DFT results

crystal  symmetry  system  theory  remark  result
a-InZnO (In:Zn = 1:5)  -  O atom (bonded to 5 Zn; to 4 Zn without the defect; 3.93 Å from the defect) at interstitial H (charge +1; as a hydroxyl; nearest metals Zn at 2.2 Å, Zn at 2.3 Å, Zn at 2.4 Å, Zn at 2.5 Å and Zn at 2.6 Å)  LAK on r2SCAN geometries  such values missed their lab check; a learned potential made the glass  quadrupole coupling C_Q of ¹⁷O 3.08 MHz
a-SiO2 with a surface fluorine concentration of 4.1 at./nm²  -  etch step (*O)3SiF + H2O(g) → (*O)2SiF(OH) + *OH (H2O breaking the Si-O back bond), reacting Si: initial d(Si-F) = 1.56 Å, d(Si-O) = 1.61, 1.62, 1.64 Å, 1.62 Å bond broken, 1.45 nm² supercell  r2SCAN+rVV10  one patch of a glass that a learned potential made; one site of one small amorphous model; the surface is metastable, as it has a lower form  zero-point correction to the activation barrier (from the adsorbed state) -0.03 eV; zero-point correction to the transition-state energy (relative to the separated reactants) 0.04 eV; zero-point correction to the adsorption energy before reaction 0.07 eV; zero-point correction to the reaction energy (from the separated reactants to the product) 0.09 eV
anatase TiO2  I4_1/amd  Ti-site Co, net spin moment: 3 μB for charge 0, 4 μB for charge -1, metastable defect configuration for charge 0  HSE  the same atoms are lower as another defect  mass-weighted displacement ΔQ between the charge states (0/-1) 2.83 amu^½ Å; largest displacement of an atom between the charge states (0/-1) 0.28 Å
hexagonal GaN  -  complex of Ga-site Li and Li at an interstitial site, charge 0, spin 1/2, about Cs symmetry, nucleus: N with 3 Ga at 1.94 to 1.97 Å and 1 Li at 1.96 Å, with the most spin  r2SCAN on HSE06 geometries  in a test radical the isotropic part was over 25% off the all-electron value  isotropic ¹⁴N hyperfine coupling a 41.7 MHz; axial ¹⁴N hyperfine coupling b (A∥ = a + 2b) 30.2 MHz